Simulation summary

SnB₂O₃F₂ (space group P31m) (gap: HSE06) was studied in the Bethe-Salpeter equation (on r²SCAN's bands, from HSE06's gap), where its first bright exciton energy (based on the HSE06 gap) equals 5.09 eV.